{"compound": "In3Li5O4", "space_group": "C2/m", "method": "PBE", "average Li-site bond length (first coordination sphere) [angstrom]": 1.973}